Calculated properties

Task: estimate the r2SCAN+rVV10 result for a Cl atom (bonded to Sn; one of 2 alike) of intact adsorbed SnCl4 on Ir(111)-(2×2)-O (θ = 1/4, fcc sites) (surface coverage 0.98 nm⁻²) (remark: at best metastable, as a reacted form is lower).
Answer: bonded Cl–Sn distance 2.32 angstrom and height relative to the topmost heavy atom of the surface before adsorption 3.3 angstrom